r2SCAN meta-GGA gives Na on Cu's site in CuAl2 (I4/mcm) (rich limits set by the pure elements or spontaneous vacancies, ignoring other compounds) (remark: not checked against measurements) a solution energy (Cu-rich, Na from bulk Na) of 3.17 eV and a solution energy (Al-rich, Na from bulk Na) of 2.69 eV. r²SCAN+rVV10//rev-vdW-DF2 gives the reaction Mo((CH3)3CNH)N* → MoN* + (CH3)3CNH* on Mo/N-terminated β-Mo2N(001) (remark: the same calculation in rev-vdW-DF2 missed its lab check; no saddle, as the path falls straight to the products) an energy of the proposed path's top above the adsorbed reactant of 0.95 eV. r²SCAN-D4//ωB97X-D3(BJ) gives the gas-phase dissociative ionization e⁻ + GeF4(NMe3) → GeF3(NMe3)⁺ + F + 2 e⁻ (remark: not checked against measurements) a thermochemical threshold energy at 0 K of 11.62 eV. r²SCAN on HSE06 geometries predicts that Al on Ga's site next to interstitial F in InGaZnO4 (P2/m) (Ga and Zn ordered in rows, charge 0, spin 1/2, about C1 symmetry, nucleus: Ga with 4 O at 1.83 to 1.87 Å, 1.83 Å from the atom with the most spin) (remark: the isotropic part lacks core polarization; in a test radical the isotropic part was over 25% off the all-electron value) has an isotropic ⁶⁹Ga hyperfine coupling a of -82.0 MHz and an axial ⁶⁹Ga hyperfine coupling b (A∥ = a + 2b) of -0.97 MHz. scalar-relativistic r²SCAN gives an isolated pair of neutral B and Mn atoms (lowest electronic state found, spin-unrestricted) a net number of unpaired spins (0.8 Å apart) of 2, a net number of unpaired spins (1 Å apart) of 2, a net number of unpaired spins (1.1 Å apart) of 2 and a net number of unpaired spins (1.2 Å apart) of 2. r²SCAN+rVV10 predicts that the reaction In (adatom) + Al (top layer) → In (top layer) + Al (adatom) (an adatom's exchange into the top layer) on clean (10-10)-oriented AlN surface (surface cell area 1.23 nm²) (remark: not checked against measurements) has an activation barrier of 2.93 eV and a reverse barrier of 0.72 eV. ωB97M-V//ωB97X-D3(BJ) predicts that the gas-phase dissociative electron attachment e⁻ + AlH3(NHMe2) → AlH2(NHMe2) + H⁻ (remark: not checked against measurements) has a thermochemical threshold energy at 0 K of 3.09 eV. r²SCAN with half a core hole predicts that an O atom (neighbours Ga at 1.80 Å (which has 4 O), Ga at 2.06 Å (6 O), In at 2.11 Å (5 O); 3.51 Å from the defect) at an O vacancy (charge 0; the missing O was bonded to 1 In, 1 Ga and 2 Zn; nearest metals Zn at 1.6 Å, Zn at 1.7 Å, In at 2.1 Å, Ga at 2.9 Å and Ga at 3.7 Å) in amorphous In-Ga-Zn oxide (In:Ga:Zn = 1:1:2) (remark: such values missed their lab check; a learned potential made the glass; includes a lasting rearrangement of the glass) has a shift of the onset of the O K-edge absorption (relative to the same atom without the defect) of -0.22 eV and a shift of the centroid of the O K-edge absorption (relative to the same atom without the defect) of -0.35 eV. RPBE-D3(0) on r²SCAN+rVV10 geometries gives one molecule of N2 on a suspended monolayer h-BN membrane lacking one nitrogen atom and the three atoms bonded to it (all 6 pore-rim atoms replaced by oxygen) (remark: r2SCAN+rVV10 missed its lab check on the few such cases measured; partly strain, at r2SCAN+rVV10's lattice constant) an energy relative to the free gas (at the transition state for passing through) of 1.05 eV and a barrier to pass through the sheet from its physisorption well of 1.18 eV. r²SCAN-D4//ωB97X-D3(BJ) gives the gas-phase dissociative ionization e⁻ + ZrCl4(NMe3) → ZrCl3(NMe3) + Cl⁺ + 2 e⁻ (remark: not checked against measurements) a thermochemical threshold energy at 0 K of 17.76 eV. DD-r²SCAN gives a vacancy of Ge next to interstitial O in zinc-blende SiGe (F-43m) (an ordered alloy, in its lowest form at each charge) (remark: not checked against measurements) a relaxation volume (charge 0) of -16.3 Å³, a slope of the formation energy with tensile biaxial strain in the (001) plane (charge 0, minimum over orientations) of 7 meV/%, a slope of the formation energy with tensile biaxial strain in the (001) plane (charge 0, maximum over orientations) of 330 meV/%, a slope of the formation energy with tensile strain under uniaxial stress along [110] (charge 0, minimum over orientations) of 3 meV/% and a slope of the formation energy with tensile strain under uniaxial stress along [110] (charge 0, maximum over orientations) of 164 meV/%. r2SCAN meta-GGA gives an unsupported (11-20) film with a thickness of 0.32 nm, made of Pd2Si (palladium silicide) (P-62m, No. 189) (asymmetrically terminated film of 5 atomic planes, Pd outermost on the top side, with the next Pd plane 0.44 Å below the cut) (remark: this method missed its lab check on elements' work functions) a work function (mean of the top and bottom faces) of 4.70 eV. GGA-PBEsol predicts that wurtzite-type GaN containing Si at 12.5% of cation sites and charge-balancing cation vacancies at 4.17% of cation sites (zero pressure, one Ga40Si6N48 SQS, single-domain state) (remark: the same calculation in r2SCAN+rVV10 missed its lab check) has a piezoelectric constant d33 of 2.9 pm/V, a piezoelectric constant d31 of -1.4 pm/V, a piezoelectric constant d15 of -3.3 pm/V and a piezoelectric constant d33,f of a clamped film (along c) of 2.22 pm/V. ωB97X-D3(BJ) gives gaseous Fe(C2H4)(CO)4 (name: tetracarbonyl(ethylene)iron) a Hirshfeld charge on the Fe atom of -0.04 e, a Hirshfeld charge on the ethylene ligand of -0.04 e, a least positive Hirshfeld charge on one carbonyl ligand of -0.01 e and a most positive Hirshfeld charge on one carbonyl ligand of 0.06 e. rev-vdW-DF2//r²SCAN+rVV10 gives the reaction Ga (adatom) + As (top layer) → Ga (top layer) + As (adatom) (incorporation of an adatom) on clean Si(001)-2×1 whose outermost atomic layer is As (surface cell area 2.36 nm²) (remark: not checked against measurements) an incorporation energy (negative if favourable) of 0.13 eV. r²SCAN+rVV10 gives polar orthorhombic (Pca21) Hf0.5Zr0.5O2 with Ce on 9.38% of the cation sites (stress-free, one quasi-random Zr15Hf14Ce3O64 cell, uniform polarization reversal with the polar and spacer layers swapping roles) (remark: not checked against measurements; another path to the same state is lower) a switching barrier of 85.5 meV per formula unit. r2SCAN meta-GGA gives an O atom (bonded to 2 In and 2 Ga at 1.89 to 2.45 Å) in amorphous In-Ga oxide (In:Ga = 3:1) (defect-free, quenched sample 1) (remark: such values missed their lab check; a learned potential made the glass) a quadrupole coupling C_Q of ¹⁷O of 3.11 MHz and a field-gradient asymmetry η of 0.78. r²SCAN + defect scattering theory predicts that vanadium substituting for Co in CoSi (cobalt monosilicide) (P2_13, No. 198) (remark: not checked against measurements; only the initial slope, as a whole at.% may add far less; may not be converged with the cell's size; it's magnetic in only some functionals) has a residual resistivity in the dilute limit of 1500 μΩ cm per at.%. rev-vdW-DF2 predicts that BH3 on the (110) surface of molybdenum has a shortest bond from adsorbate B to surface Mo of 2.28 Å, a shortest bond from adsorbate H to surface Mo of 1.97 Å and a longest B-H bond length within the adsorbate of 1.29 Å. LC-ωPBE-D3(BJ)/SMD//B3LYP-D4 predicts that the aqueous cleavage of the As-O bond of As(OH)2-OAs(OH)2 (a cluster model of the native oxide of a III-V compound of As) by OH⁻ (3 further explicit waters, etchant at 1 mol/L, a second alternative to the lowest path found, dissociative path) (remark: this method missed its lab check; rough, as a constrained structure stands in for a saddle) has a Gibbs energy barrier at 25 °C (largest rise from the reactants or any minimum reached first) of 71.2 kJ/mol. ωB97M-V/SMD//B3LYP-D4 with no outer waters predicts that [Zr(C10H12N2O8)(H2O)2]⁰(aq) (dodecahedral, singlet, ligand bound by 2 amine N and 4 carboxyl O; ligand, in any protonation state: ethylenediaminetetraacetate) has a HOMO energy of -10.401 eV, a LUMO energy (may be a diffuse state) of 0.647 eV, a continuum solvation energy of -232.7 kJ/mol and a dipole moment of 2.85 D. PBEsol (partly with r²SCAN force constants) + T-matrix and Boltzmann transport predicts that the point defect Br_N in GaN (gallium(III) nitride) (N_defect = 1e20 cm^-3, charge state +2, free-carrier scattering omitted) (remark: the same calculation in r2SCAN missed its lab check on dopants that give free carriers; the defect's scattering is probably a little low) has a mean phonon-defect scattering rate from the force-constant change alone (1 THz) of 0.062 ns⁻¹, a mean phonon-defect scattering rate from the force-constant change alone (1.5 THz) of 0.37 ns⁻¹, a mean phonon-defect scattering rate from the force-constant change alone (2 THz) of 1.5 ns⁻¹, a mean phonon-defect scattering rate from the force-constant change alone (3 THz) of 69 ns⁻¹, a mean phonon-defect scattering rate from the force-constant change alone (4 THz) of 88 ns⁻¹ and a mean phonon-defect scattering rate from the force-constant change alone (6 THz) of 75 ns⁻¹. r2SCAN meta-GGA predicts that an O atom (bonded to 3 In; 3.07 Å from the defect) (the lower in shift of 2 such) at an O vacancy holding one H (charge +1; as H on metal; the missing O was bonded to 4 In; nearest metals In at 1.9 Å, In at 2.2 Å, In at 2.3 Å, In at 2.5 Å and In at 3.7 Å) in a-In2O3 (remark: not checked against measurements; a learned potential made the glass; without the cell's charged background, about 0.2 eV higher per unit of positive charge; with the core hole its sign may differ) has an initial-state O 1s binding-energy shift (relative to its element's mean in the defect-free film) of -0.15 eV and an initial-state O 1s binding-energy shift (relative to the same atom without the defect) of 0.11 eV. ωB97M-V/C-PCM//B3LYP-D4 predicts that Si–H bond scission by HF2⁻(aq) in the Si(OSiH3)2(SiH3)–H cluster representing the native oxide of Si (plus 3 explicit H2O, etchant conc. 1 M, proceeding associatively) (remark: this method missed its lab check) has a Gibbs energy of the product complex relative to the separated reactants (25 °C) of -96.3 kJ/mol. r2SCAN meta-GGA gives an O atom (bonded to 1 In, 1 Ga and 1 Zn; to 2 In, 1 Ga and 1 Zn without the defect; 2.78 Å from the defect) at an O vacancy (charge +2; the missing O was bonded to 1 In and 3 Zn; nearest metals Zn at 1.8 Å, Zn at 2.7 Å, In at 3.1 Å, Zn at 3.5 Å and Ga at 3.6 Å) in In-Ga-Zn oxide (amorphous, 2:1:2 metal atomic ratio) (remark: such values missed their lab check; a learned potential made the glass; includes a lasting rearrangement of the glass) a quadrupole coupling C_Q of ¹⁷O of 2.29 MHz and a field-gradient asymmetry η of 0.74. r2SCAN meta-GGA gives oxygen vacancy in 1:3:2 amorphous In-Ga-Zn oxide (In:Ga:Zn cation ratio) (168-atom supercell, sample 3) (remark: a learned potential made the glass; not checked against measurements; the RPA puts such levels lower in energy) a transition level below conduction band (+2/0, between each charge's most stable site) of 0.00 eV. GGA-PBEsol predicts that anatase-type TiO2 with Ti-site co-doping by 1 Dy and 1 Ta per 8 formula units (lowest-energy configuration found, zero stress, space group P1, axes of the ideal anatase cell with a ≤ b) (remark: the same calculation in r2SCAN+rVV10 missed its lab check; functionals disagree on whether it's polar; the cell is polar, so this may be a frozen ferroelectric's response) has a soft-mode frequency along a of 126 cm-1, a soft-mode frequency along b of 124 cm-1, a soft-mode frequency along c of 263 cm-1, a soft-mode share of the ionic permittivity along a of 0.21, a soft-mode share of the ionic permittivity along b of 0.21 and a soft-mode share of the ionic permittivity along c of 0.20. RPBE + defect scattering theory gives substitutional C (C_Pt) in the off-centre configuration in PtAl (P2_13, No. 198) (remark: not checked against measurements; only the initial slope, as a whole at.% may add far less) a residual resistivity in the dilute limit of 121 μΩ cm per at.%. r²SCAN+rVV10 gives the reaction Si2H6(g) → SiH3* + SiH3* (dissociative adsorption) at two bonded surface atoms (bare Ge and bare Ge) on otherwise H-passivated Ge(110) surface (surface cell area 1.36 nm²) a Si-Ge distance at the transition state (a bond that the reaction forms, shorter of two) of 2.57 Å, a Si-Ge distance at the transition state (a bond that the reaction forms, longer of two) of 2.60 Å, a Si-Si distance at the transition state (a bond that the reaction breaks) of 2.54 Å and a lower bound on the transition state's imaginary frequency of 179 cm-1. PBE0-D3(BJ)//ωB97X-D3(BJ) gives the gas-phase dissociative ionization e⁻ + BH3(NMe3) → BH2(NMe3) + H⁺ + 2 e⁻ (remark: not checked against measurements) a thermochemical threshold energy at 0 K of 17.79 eV. PBE0-D3(BJ)//ωB97X-D3(BJ) gives the gas-phase dissociation CuH(vtms) → Cu(vtms) + H (vtms: vinyltrimethylsilane) (remark: not checked against measurements) a bond dissociation energy at 0 K of 3.41 eV. HSE06 hybrid DFT predicts that the point defect F_O in monoclinic zirconium dioxide (P2_1/c, No. 14) (charge 0, spin 1/2, on the O site with 3 Zr at a mean 2.09 Å, about C1 symmetry, nucleus: O with 4 Zr at 2.14 to 2.29 Å, 2.14 Å from the atom with the most spin) has a principal ¹⁷O hyperfine value (smallest in size) of 5.82 MHz, a principal ¹⁷O hyperfine value (middle in size) of 7.86 MHz, a principal ¹⁷O hyperfine value (largest in size) of -12.5 MHz and a core-polarization part of the isotropic ¹⁷O hyperfine coupling of 3.25 MHz.